First-principles data

Crystal & Space group & Case & Theory & Result \\
\hline
Cd2MgZn3O6 & No. 8 & - & RPBE & mean electron effective mass 0.16 m_e \\
CuZn2GaSe4 & No. 160 & substitutional aluminum impurity at the zinc site (site 1 of 2), 25% Al-doped, at a (0001) biaxial strain of +1% (ordered structure's axes) & DFT-r2SCAN & density of states within about 0.4 eV of the Fermi level 0.302 states/eV per atom \\